formula  space group  system  method  remark  result
non-crystalline Ga-Zn oxide of metal composition Ga:Zn = 1:2  -  O atom (bonded to 3 Ga; 3.33 Å from the defect) at an O vacancy holding one H (charge +1; as H on metal; the missing O was bonded to 1 Ga and 3 Zn; nearest metals Zn at 1.8 Å, Zn at 1.9 Å, Zn at 2.8 Å, Ga at 3.0 Å and Zn at 3.2 Å)  r²SCAN  not checked against measurements; a learned potential made the glass; includes a lasting rearrangement of the glass; without the cell's charged background, about 0.2 eV higher per unit of positive charge; with the core hole its sign may differ  O 1s binding energy shift without final-state effects, relative to the O average in the defect-free film 1.00 eV; change in the atom's initial-state O 1s binding energy on introducing the defect 0.09 eV
4H-silicon carbide  P6₃mc  B_C-B_Si, 4H polytype, charge 0, Cs symmetry, local vibrational mode: the 2nd highest of 2, mostly of atoms other than the defect's B and B, in a phonon gap  RPBE at r²SCAN's lattice  its lab check passed, but had no case like this  ν_harm 660 1/cm
a-InGaZnO (In:Ga:Zn = 2:1:3)  -  O atom (of a hydroxyl; neighbours In at 2.20 Å (which has 5 O), Zn at 2.26 Å (5 O), In at 2.40 Å (6 O); H at 1.005 Å; 1.0 Å from the defect) at interstitial H (charge +1; as a hydroxyl; nearest metals In at 2.5 Å, In at 2.6 Å, Ga at 2.6 Å, Zn at 2.7 Å and In at 2.7 Å), 1 eV broadening, energy scale calibrated to ZnO's measured peak  r²SCAN with a full core hole  such values missed their lab check; a learned potential made the glass  O K-edge absorption threshold (taken at a cross-section of 0.25 Mb) 532.90 eV; spectral centroid E_c of the oxygen K-edge absorption in the range 528 to 548 eV 539.07 eV; photon energy of the 1st of 2 absorption maxima at the oxygen K edge 534.2 eV; energy of the 2nd of 2 maxima in the oxygen K-edge X-ray absorption spectrum 538.8 eV
extra lanthanum atom in a borosilicate glass with four B to 15 Si atoms  -  charge +3, Fermi level at mid-gap, mean over cells' lowest sites  DD-PBE0 on r²SCAN geometries  not checked against measurements; the glass is a bond-switching model  solution energy relative to an isolated La atom -5.09 eV
HfZrO4  Pc  Au on Hf's site, net spin 1 μB at charge -2 and 0 μB at charge -3  HSE06 + one-dimensional multiphonon theory  it has rearranged away from the named sites; one vibration describes it poorly; the host also self-traps holes; other routes probably dominate; depends on where the coupling is taken; such values missed their lab check badly, and real capture can be far faster  direct multiphonon-emission cross section for valence-band hole capture at 300 K, q = -3 4.3e-22 cm²; direct multiphonon-emission cross section for valence-band hole capture at 150 K, q = -3 1.8e-22 cm²; direct multiphonon-emission cross section for valence-band hole capture at 450 K, q = -3 2e-21 cm²; hole capture coefficient C_p at 300 K by direct multiphonon capture, initial charge state -3 3.2e-15 cm³/s; activation energy of the hole capture cross section near 300 K for charge state -3 0.07 eV
superlattice of alternating (110) layers of perovskite SrTiO₃ and SrZrO₃  -  3 and 1 cation planes in turn, stress-free, space group P21  r²SCAN+rVV10  not checked against measurements  fractional contribution of oxygen to the valence band edge 0.98; Ti contribution to the conduction band minimum 0.87; Zr contribution to the conduction band minimum 0.06
bare (111)-oriented aluminum surface  -  ordered monolayer of the phosphonic acid C11H23O3P (R-PO(OH)2 → RPO3H* + ½ H2, R = undec-10-enyl), 4.15 molecules per nm², 2 per cell  BEEF-vdW on rev-vdW-DF2 geometries  not checked against measurements; a thicker slab binds a little more weakly  average reaction energy per adsorbate (uncoated surface and gas as reference, negative = favourable) -2.87 eV
a-InGaZnO (In:Ga:Zn = 4:1:1)  -  O atom (neighbours Ga at 1.86 Å (which has 5 O), Ga at 1.89 Å (5 O), In at 2.23 Å (6 O), In at 2.29 Å (6 O)), defect-free, quenched sample 1, 1 eV broadening, energy scale calibrated to ZnO's measured peak  r²SCAN with a full core hole  such values missed their lab check; a learned potential made the glass  O K-edge absorption threshold (taken at a cross-section of 0.25 Mb) 532.98 eV; spectral centroid E_c of the oxygen K-edge absorption in the range 528 to 548 eV 538.81 eV; photon energy of the 1st of 2 absorption maxima at the oxygen K edge 535.0 eV; energy of the 2nd of 2 maxima in the oxygen K-edge X-ray absorption spectrum 538.9 eV
baddeleyite-type hafnium oxide  -  Al_Hf-Ta_Hf, charge +1, spin 1/2, about C1 symmetry, nucleus: Ta with 7 O at 1.95 to 2.24 Å, part of the defect, 4.04 Å from the atom with the most spin  HSE  transition-metal guests' couplings missed their lab check; a lower, rearranged state exists; the PAW potential made test molecules' isotropic parts too large; the isotropic part lacks core polarization; in a test radical the isotropic part was over 25% off the all-electron value  isotropic hyperfine coupling constant of ¹⁸¹Ta 0.94 MHz
an O vacancy near the interface of amorphous Al2O3 on amorphous InGa3Zn2O8  -  2.3 Å into the amorphous InGa3Zn2O8 from interface 2, total charge 0, reaction: the O vacancy + H2 → 2 H on its cations  RPBE  one path at one site in one model; only one step of a longer route, starting from an intermediate; not checked against measurements  forward barrier height 0.56 eV; reverse activation energy 1.20 eV; ΔE = E_final − E_initial -0.64 eV
Σ27 (115)[11̄0] symmetric tilt GB in fcc Cu containing F  -  substituting for Cu, 1.0 solute atoms per nm²  LAK + Landauer transport  the same calculation in r2SCAN missed its lab check on pure metals' clean boundaries; may depend on the cell's size; may not be converged; the boundary changed form in its last relaxation  solute-induced increase in specific grain boundary resistance 0.087 fΩ m²; RA 0.211 fΩ m²; R̄ 19.2 %; area-normalized Landauer conductance 0.9103 ×10¹⁵ S/m²
cubic aluminum arsenide  -  Be_Al-V_As, in its lowest form at each charge  r²SCAN  not checked against measurements  ΔV_rel (q = +2, E_F = E_V) 6.8 Å3; relaxation volume for q = +2, E_F at the CBM 0.5 Å3; strain derivative of the defect formation energy, dE_f/dε, for biaxial tension in the (001) plane, q = +2, E_F at the VBM -34 meV/%; strain sensitivity of the defect formation energy under [110] uniaxial tensile stress, signed minimum over orientations (q = +2, Fermi level at VBM) -21 meV/%; formation energy change per unit tensile strain under [110] uniaxial stress, highest value over orientations, q = +2, E_F at the valence band maximum -12 meV/%
decomposition of adsorbed Mo((CH₃)₃CN)2Cl₂ into Mo(CH₃C(CH₂)(CH₃)N)((CH₃)₃CN)Cl₂* plus H* on molybdenum ((110) facet) preloaded with 14.3 Zn per square nanometre  -  1.75 nm² cell  harmonic transition-state theory on r²SCAN+rVV10//rev-vdW-DF2  the same calculation in rev-vdW-DF2 missed its lab check on clean surfaces' barriers; may be too fast, as any rise to the separated fragments isn't counted  log10 of the probability of reaction per surface impingement from the gas at 300 °C -3.4
β-phase ZrF₄(1̄11)  -  ligand transfer F* + Ga(NMe2)3 → NMe2* + GaF(NMe2)2, which hands NMe2 to a top Zr atom (originally bonded to 6 F), 1.80 nm² cell  rev-vdW-DF2//r²SCAN+rVV10  r2SCAN+rVV10 missed its lab check on barriers; a higher saddle may lie on the way; a lower path may exist  activation energy E_a, referenced to the adsorbed state 0.83 eV; apparent activation barrier relative to the separated reactants -0.42 eV; E_a,rev (from the adsorbed products) 0.25 eV
abstraction Al(CH₃)₃(g) + O(g) → Al(CH₂)(CH₃)₂(g) + OH(g)  -  -  ωB97X-D3(BJ)  -  triplet-path activation entropy from the free reactants (298 K, 1 bar) -111.5 J/(mol K); ZPE(TS) − ZPE(separated reactants) for the triplet channel -14.0 kJ/mol
transition state of the gas-phase reaction Mo(MeCp)(CO)(NO) + Si(NH2)(OSiH3)3 → MoH(NHSi(OSiH3)3)(MeCp)(CO)(NO)  -  singlet path; second reactant: a molecular model of an amino group on oxide; surface modeled: silicon oxynitride  ωB97X-D3(BJ)  -  length of the H-N bond being cleaved 1.53 Å; Mayer bond order of the breaking H–N bond 0.17; distance between the Mo and H atoms of the bond being made 1.72 Å; Mayer's bond order for the nascent molybdenum-hydrogen bond 0.55; distance between the Mo and N atoms of the bond being made 2.17 Å; Mayer's bond order for the nascent molybdenum-nitrogen bond 0.55
the aqueous oxidation of the Si-Si bond of Si(OH)3-Si(GeH3)3 (a cluster model of SiGe) by HO2⁻  -  3 further explicit waters, etchant at 1 mol/L, multistep oxidation  LC-ωPBE-D3(BJ)/SMD//B3LYP-D4  this method missed its lab check  G_rel of the reactant complex (RC) at 25 °C, with the infinitely separated reactants set to zero -17.3 kJ/mol; ΔG of TS1 for Si-O bond formation at 25 °C with respect to the separate reactants 27.2 kJ/mol; free energy ΔG of the reaction intermediate referenced to infinitely separated reactants (adduct, 25 °C) 7.4 kJ/mol; Gibbs energy at 25 °C of the 2nd TS (forming bond Si–O, breaking bonds Si–Si and O–O, 2 hydrogen transfers) minus that of the separated reactants 53.0 kJ/mol; G_rel of the product complex (25 °C, reference: infinitely separated reactants) -512.8 kJ/mol
bare TiN(100)  -  one impact of a neutral 25 eV Ar atom, incident along the normal, aimed at a point 0.1 Å from the highest atom, which is N, on a line that passes 0.10 Å from N at the top and 0.10 Å from Ti 2.2 Å below the top, slab at 0 K, depths below the host's highest atom, negative above it  r²SCAN molecular dynamics  one trajectory, not a mean  potential energy change at 1.2 fs -0.03 eV; potential energy change at 7.1 fs 0.09 eV; potential energy change at 13.1 fs 1.23 eV; potential energy change at 19.4 fs 6.29 eV; potential energy change at 23.9 fs 9.95 eV; potential energy change at 28.5 fs 14.09 eV
SiHCl₃(ad) → SiHCl₂(ad) + Cl(ad) on Co/Si-terminated CoSi(100) precovered with CH₂CHCH₂ at 3.4 × 10¹⁴ cm⁻²  -  1.17 nm² cell  RPBE//rev-vdW-DF2  the layer rearranges into a higher form than its reference, and a lower one may exist; the barrier may be too high, as the path starts above the reactants' lowest state; the barrier may be too low, as DFT didn't follow the whole path  E_a,rev (from separately adsorbed products) 0.90 eV
elementary step Si₃H₈* → SiH₃SiHSiH₃* + H* on the Cl-precovered (8.9 per nm²) Si-terminated IrSi(011) surface, axes b < a < c  -  1.57 nm² cell  RPBE//rev-vdW-DF2  any barrier to entering the layer is left out  transition-state level on the energy profile, with the gas-phase reactant as zero 2.21 eV
Pca2₁ ZrO₂ with Sr on 3.12% and W on 3.12% of the cation sites  -  stress-free, one quasi-random Zr30SrWO64 cell  HSE06 on r²SCAN+rVV10 geometries  not checked against measurements  theoretical band gap (counting any defect levels) 3.93 eV
adsorbed CF₃C(O)CCOH on Rh(100)  -  -  optB88-vdW//rev-vdW-DF2  the same calculation in rev-vdW-DF2 missed its lab check  binding energy to the surface (negative if bound) -4.43 eV; energy of formation from H₂O(g), CH₄(g), HF(g) and H₂(g) 5.60 eV
amorphous In-Ga-Zn oxide (In:Ga:Zn = 1:4:1)  -  O atom (bonded to 1 In and 3 Ga; 3.34 Å from the defect) at an O vacancy holding one H (charge -1; as H on metal; the missing O was bonded to 1 In and 2 Ga; nearest metals In at 1.8 Å, Ga at 1.8 Å, Ga at 2.4 Å, Ga at 3.2 Å and Ga at 3.3 Å)  r²SCAN  not checked against measurements; a learned potential made the glass; metals trap two of the electrons, and in HSE06 such forms are almost never as stable as charge +1; without the cell's charged background, about 0.2 eV higher per unit of positive charge; with the core hole its sign may differ  O 1s binding energy shift without final-state effects, relative to the O average in the defect-free film 0.35 eV; change in the atom's initial-state O 1s binding energy on introducing the defect -0.15 eV
non-crystalline In-Ga oxide of metal composition In:Ga = 1:2  -  O atom (bonded to 1 In and 2 Ga; 3.47 Å from the defect) at an O vacancy (charge +2; the missing O was bonded to 2 In and 1 Ga; nearest metals In at 2.1 Å, Ga at 2.2 Å, In at 2.5 Å, In at 2.9 Å and In at 3.1 Å)  LAK on r²SCAN geometries  such values missed their lab check; a learned potential made the glass; includes a lasting rearrangement of the glass  ¹⁷O quadrupolar coupling constant C_Q 5.84 MHz
a-InGaZnO₄  -  O atom (bonded to 2 Ga and 1 Zn; 2.92 Å from the defect) at an O vacancy (charge +2; the missing O was bonded to 1 In, 1 Ga and 2 Zn; nearest metals Zn at 2.2 Å, Zn at 2.4 Å, Ga at 2.5 Å, In at 2.6 Å and Ga at 3.5 Å)  r²SCAN  not checked against measurements; a learned potential made the glass; without the cell's charged background, about 0.2 eV higher per unit of positive charge; with the core hole its sign may differ  O 1s binding energy shift without final-state effects, relative to the O average in the defect-free film 0.18 eV; change in the atom's initial-state O 1s binding energy on introducing the defect 0.16 eV
gas-phase insertion SiH(N(CH3)2)3 + SiF2 → CH3N(CH3)Si(N(CH3)2)(SiHF2)N(CH3)CH3  -  -  ωB97M-V//ωB97X-D3(BJ)  -  heat of reaction ΔH at 298 K -104.6 kJ/mol; Δ_rG(100 °C, 1 bar) -43.7 kJ/mol; Δ_rG(200 °C, 1 bar) -26.6 kJ/mol; Δ_rG(300 °C, 1 bar) -9.5 kJ/mol; Δ_rG(400 °C, 1 bar) 7.5 kJ/mol
reaction AlH3(N(CH3)3)* → AlH2(N(CH3)3)* + H* on Al-terminated θ-CuAl2(001) precovered with 6.2 I per nm²  -  1.46 nm² cell  RPBE//rev-vdW-DF2  the layer rearranges into a higher form than its reference, and a lower one may exist; the reactant is unbound in this method, so this means little  activation energy from the adsorbed reactant 0.47 eV
NH₂/NH-terminated a-Si₃N₄ (4.3 NH₂ nm⁻², 4.3 NH nm⁻²)  -  C atom (in a molecule with no bond to the surface; bonded to 3 H and N; one of 2 alike) of intact adsorbed SiMe3(NMe2), coverage 0.86 per nm²  HSE06 ΔSCF on r²SCAN+rVV10 geometries  its lab check passed, but had no case like this; one small patch, and a learned potential made the glass; the surface is metastable, as it has a lower form  C 1s BE (vs. E_vac of the adsorbate-free surface, one-point calibration to experiment) 290.24 eV
aqueous cleavage of the Sc-N bond of ScCl₂(H₂O)-NHSc(OH)₂(H₂O) (a cluster model of ScN) by H₂O₂ (keeping its O-O bond)  -  3 further explicit waters, etchant at 1 mol/L, a path on which the metal first binds the new group  ωB97M-V/SMD//B3LYP-D4  this method missed its lab check; no saddle was found, so a constrained structure stands in for it; includes the metal's uptake of water; the metal may hold too few waters; forms with a further bridge, which can be much lower, were left out  Gibbs free energy of TS3 (Sc-N bond cleavage) relative to the separated reactants at 25 °C -51.7 kJ/mol
non-crystalline In-Ga oxide of metal composition In:Ga = 2:1  -  O atom (bonded to 3 In and 1 Ga; 3.57 Å from the defect) at an O vacancy (charge +2; the missing O was bonded to 3 In; nearest metals In at 1.8 Å, In at 2.1 Å, In at 2.5 Å, In at 3.3 Å and Ga at 3.3 Å)  r²SCAN  not checked against measurements; a learned potential made the glass; includes a lasting rearrangement of the glass; without the cell's charged background, about 0.2 eV higher per unit of positive charge; with the core hole its sign may differ  O 1s binding energy shift without final-state effects, relative to the O average in the defect-free film -0.42 eV; change in the atom's initial-state O 1s binding energy on introducing the defect 0.07 eV
Ta(CH₃)₃Cl₂···OH pre-reaction complex for gas-phase abstraction leading to Ta(CH₂)(CH₃)₂Cl₂ + H₂O  -  doublet  PBE0-D3(BJ)//ωB97X-D3(BJ)  not checked against measurements  ΔH_298 with respect to the isolated reactants -192.1 kJ/mol
[Co(C₂H₃O₂)(H₂O)₅]2+ = [Co(C₂H₃O₂)(OH)(H₂O)₄]+ + H+ (aqueous)  -  ligand, in any protonation state: acetate  ωB97M-V/SMD//B3LYP-D4 with no outer waters and a literature proton hydration energy  this method missed its lab check; the method's mean absolute error on like measurements is 4.1 log units  acidity constant pK_a at 25 °C -2.9; Δ_rG° at 25 °C -16.5 kJ/mol